α-cristobalite SiO2(101) with 4.9 single silanols per nm², O atom (in ClH2HfO2; bonded to H and Hf; one of 2 alike) of the adsorbed product of the step O-HfCl2(OH)* + H2O → O-HfCl(OH)2* + HCl (earlier: HfCl4 binds at O-H and loses Cl as HCl, then H2O replaces the grafted group's Cl with OH, releasing HCl), coverage 0.61 per nm² by HSE06 ΔSCF on r2SCAN+rVV10 geometries (remark: its lab check passed, but had no case like this; the product may have lower forms) → O 1s XPS binding energy referred to the vacuum level of the surface before adsorption and calibrated to a single measured peak 537.91 eV, O 1s BE shift from the substrate signal -0.04 eV
OH-terminated a-HfO2 (6.7 OH/nm² before exposure) after taking up 0.8 HF/nm², A = 1.20 nm² per surface cell by r2SCAN+rVV10 (remark: a rebuilt layer, which a real surface needn't reach; one patch of a glass that a learned potential made) → mean net atomic charge (Bader) of added H with 1 O neighbours 0.67 e, average H–O bond length of added H bonded to 1 O 1.048 Å
ZnO (P63mc), slip by 1/3[-12-10] on the (10-10) plane, 1.86 Å between the planes across the cut, both in-plane directions shortened by 2% by PBEsol on r2SCAN geometries (remark: not checked against measurements) → unstable stacking fault energy γ_usf with relaxation only normal to the slip plane 935 mJ/m²
a parallel bilayer of WSe2 midway between AbA BcB and AbA CaC stacking, at -1% biaxial strain, sites lettered from the bottom, anions in capitals by rev-vdW-DF2 (remark: not checked against measurements; sensitive to the choice of valence shells) → E − E(AbA BcB) 15.67 meV per unit cell, distance from the top atomic plane of the lower layer to the bottom atomic plane of the upper layer 3.314 Å
Co/NiSi(010) (single adatom, clean surface, Pnma setting with b shortest) by transition-state theory on r2SCAN+rVV10 (remark: this method missed its lab check on barriers; functionals disagree on its spin; the thin slab distorts; the surface is metastable, as it has a lower form) → hopping rate per path in the easiest direction at 25 °C 4.3e-08 s⁻¹, hopping rate per path in the easiest direction at 100 °C 0.00051 s⁻¹, hopping rate per path in the easiest direction at 250 °C 23 s⁻¹, hopping rate per path in the easiest direction at 400 °C 8600 s⁻¹
octafluorocyclobutane adsorbed on bare Cu(111), molecularly adsorbed at 1.14 per nm² by vdW-DF2 (remark: the same calculation in r2SCAN+rVV10 missed its lab check) → E_ad (negative values indicate attraction to the surface) -0.30 eV
stepped silicon (001)-(2×1) surface, rebonded SB edge structure, all other surface sites capped by H, reaction BH3(g) → BH2* + H* (dissociative adsorption; BH2 goes to the Ge atom and H to the Si atom) at two neighbouring rebonded atoms at a step's foot (bare Si and bare Ge), lateral cell area of 4.73 nm² by r2SCAN+rVV10 (remark: not checked against measurements) → reaction energy relative to the separated reactants -2.22 eV
3C-SiC, In interstitial migration, path: the lowest for long-range travel, charge +3 by HSE (remark: not checked against measurements) → E_mig 3.69 eV, migration volume ΔV_m = ∂E_m/∂P 2.0 Å^3, lowest slope of migration energy vs. tensile biaxial strain in the (001) plane among hop orientations -145 meV/%, highest slope of migration energy vs. tensile biaxial strain in the (001) plane among hop orientations 14 meV/%, lower limit over orientations of the slope of hopping barrier versus tensile strain, uniaxial loading along [110] -181 meV/%, maximum strain derivative of the migration barrier over orientations, uniaxial stress along [110] (tensile strain positive) 88 meV/%
am-InGaZnO4, Ga atom (bonded to 5 O; 3.97 Å from the defect) at an O vacancy (charge +2; the missing O was bonded to 2 In and 1 Ga; nearest metals Ga at 2.4 Å, In at 2.5 Å, In at 2.5 Å, Ga at 3.0 Å and Zn at 3.1 Å) by r²SCAN (remark: not checked against measurements; a learned potential made the glass; without the cell's charged background, about 0.2 eV higher per unit of positive charge; with the core hole its sign may differ) → ΔE_B(Ga 1s, initial state) with respect to the pristine-film Ga average 0.28 eV, initial-state Ga 1s core-level shift (CLS) from the same atom's binding energy in the pristine structure 0.17 eV
slab model of the cubic ZrO2 (111) surface (Fm-3m, free-standing, 5 cation layers), at -1.5% biaxial strain, bare, held to its symmetry by r2SCAN on r2SCAN+rVV10 geometries (remark: not checked against measurements) → bulk energy change from the unstrained monoclinic (P21/c) phase to the parent crystal at the slab's strain 186.0 meV per cation
hydrogen-decorated oxygen vacancy close to the a-Al2O3/bixbyite-In2O3(001) interface, 0.1 Å from interface 1 on the amorphous Al2O3 side by HSE (remark: one site in one model; the passivant doesn't stay bonded at the defect) → net spin polarization N↑ − N↓ in charge state +1 0.00 Bohr magnetons, nearest-neighbor distance of the H atom, to O, charge state +1 0.987 Å, Q(H) from IAO analysis, charge state +1 0.38 e
bare Ru(10-10), butanethiol adsorbed, 0.92 nm² cell by optB88-vdW//r2SCAN+rVV10 (remark: not checked against measurements; its electronic state is in doubt; r2SCAN+rVV10's magnetism here may be an artefact) → E_ads of the molecule (negative = bound) -2.04 eV
gaseous In(EtCp)Me2, name: (ethylcyclopentadienyl)dimethylindium by B2GP-PLYP-D3(BJ)//ωB97X-D3(BJ) (remark: not checked against measurements) → vertical ionization energy 7.78 eV, IP_ad (cation rearranges during geometry optimization) 7.16 eV, adiabatic electron affinity EA_ad (anion undergoes rearrangement) 0.48 eV, VDE of the rearranged anion 1.40 eV
SiCl2 on hydroxylated α-Al2O3(0001) with 15.3 bridging OH per nm², molecularly adsorbed at 0.73 per nm² by ωB97M-V//r2SCAN+rVV10 (remark: not checked against measurements) → E_ad (negative values indicate attraction to the surface) -1.57 eV
single O2 molecule in an interstitial position in amorphous 2:1 In-Zn oxide, at a site beside a void where it rests at charge 0 as a triplet O2 molecule, with O bonded to Zn at 2.20 Å, and O bonded to Zn at 2.22 Å by r²SCAN (remark: a learned potential made the glass; not checked against measurements, and a related check on crystals missed; one site in one model; includes a lasting rearrangement of the glass) → transition level ε(0/-1) measured down from the CBM 0.51 eV, transition level ε(-1/-2) measured down from the CBM 0.43 eV
gaseous Nb(OEt), name: ethoxoniobium by ωB97M-V without VV10//ωB97X-D3(BJ) (remark: not checked against measurements) → α_iso (static, electronic) 17.6 Å^3
AuAl (P21/m), interstitial Au, Au-Al dumbbell on Al's site, lowest such form found, cell with β = 92° by r2SCAN + dilute-defect thermodynamics with r2SCAN vibrations (remark: not checked against measurements) → log10 c_eq (per lattice site) at 400 °C, stoichiometric composition -12.2, lg c_d at thermal equilibrium, 400 °C, +0.2 at.% Al off stoichiometry, c_d per lattice site -14.0, lg c_d at thermal equilibrium, 400 °C, +0.2 at.% Au off stoichiometry, c_d per lattice site -9.8
HfI3 (P63/mcm) by RPBE//rev-vdW-DF2 (remark: not checked against measurements; has imaginary modes) → formation enthalpy (from solid Hf and I₂ gas) -0.9 eV atom⁻¹
Rh3La7 (P63mc), structure optimized with r2SCAN by PBEsol + Boltzmann transport with a constant mean free path (remark: not checked against measurements) → Δρ_⊥/ρ_0 (orbital, averaged over three axes, Bλ = 100 T·nm) 6.7 %, Δρ_⊥/ρ_0 (orbital, averaged over three axes, Bλ = 1000 T·nm) 140 %, orbital magnetoresistance with field parallel to current (average of three axes, B times mean free path = 100 T nm) 2.6 %, orbital magnetoresistance with field parallel to current (average of three axes, B times mean free path = 1000 T nm) 35 %
Os on Cu(111) in pseudomorphic registry by rev-vdW-DF2 (remark: the same calculation in r2SCAN+rVV10 missed its lab check on wetting) → energy per atom to add ML 1, referenced to strain-free bulk metal (negative if wetting) 1.10 eV, ΔE_f (ML 2) per atom vs. unstrained bulk metal 0.52 eV, ΔE_f (ML 3) per atom vs. unstrained bulk metal 0.57 eV, difference in surface energy between the 1 ML-covered and clean substrate, film atoms referenced to the bulk metal 3.12 J/m², per-atom atomization energy of the first adsorbed monolayer, to free atoms and the bare substrate 7.61 eV, energy change per atom on swapping the first monolayer with the substrate's outermost layer -0.02 eV
diamond cubic Si (Fd-3m), Al on Si's site next to In on Si's site, charge -1, spin 1/2, about C3v symmetry, nucleus: Si with 4 Si at 2.34 to 2.36 Å, 6.17 Å from the atom with the most spin, mean of 3 alike by PBEsol on HSE06 geometries (remark: the isotropic part lacks core polarization) → isotropic ²⁹Si hyperfine parameter A_iso -13.0 MHz, axial spin-dipolar term b of the ²⁹Si A-tensor (A∥ = a_iso + 2b) -3.10 MHz
gas-phase reaction ZnH(NEt2) → Zn + HNEt2 by ωB97M-V//PBE0-D3(BJ) (remark: not checked against measurements; spin-contaminated) → ΔH‡_298K for a single step 265.6 kJ/mol, single-step barrier height in Gibbs free energy at 298 K and 1 bar 264 kJ/mol, single-step barrier height in Gibbs free energy at 500 K and 1 bar 264 kJ/mol, single-step barrier height in Gibbs free energy at 700 K and 1 bar 263 kJ/mol
gas-phase reaction P(SiMe3)Cl2 → PCl2 + SiMe3 by ωB97M-V//PBE0-D3(BJ) → bond dissociation energy at 298 K (as an enthalpy) 289.8 kJ/mol, free energy change ΔG for the reaction at 298 K, 1 bar 237 kJ/mol, free energy change ΔG for the reaction at 500 K, 1 bar 200 kJ/mol, free energy change ΔG for the reaction at 700 K, 1 bar 163 kJ/mol
a-In–Ga–Zn–O with cation ratio In:Ga:Zn = 2:1:1, In atom (bonded to 5 O; 3.91 Å from the defect) at interstitial H (charge -1; as a hydroxyl; nearest metals In at 2.8 Å, In at 2.8 Å, In at 2.9 Å, In at 3.0 Å and In at 3.1 Å) by HSE06 on r2SCAN geometries (remark: such values missed their lab check, which had only other elements; a learned potential made the glass; it may ionize in a larger cell; metals trap two of the electrons, and in HSE06 such forms are almost never as stable as charge +1; includes a lasting rearrangement of the glass) → C_Q (e²qQ/h) of ¹¹⁵In 210 MHz